Computed values

We ran r2SCAN+rVV10//rev-vdW-DF2 on CH$_{3}$CHCH$_{2}$(ads) on nitrogen-terminated ε-TaN(10-11) (remark: the same calculation in rev-vdW-DF2 missed its lab check on binding energies) and found that its harmonic free energy of adsorption at 10 Pa (200 °C) is -1.04 eV, its harmonic free energy of adsorption at 10 Pa (300 °C) is -0.76 eV and its harmonic free energy of adsorption at 10 Pa (400 °C) is -0.48 eV. When an ordered monolayer of the phosphonic acid C11H25O4P (R-PO(OH)2 → RPO3H* + ½ H2, R = 11-hydroxyundecyl) on pristine Mo(110) (4.09 molecules per nm², 2 per cell) is calculated with r2SCAN+rVV10 on rev-vdW-DF2 geometries (remark: this kind of calculation missed its lab check; such changes were mostly too negative), the change in work function on coating is -2.01 eV.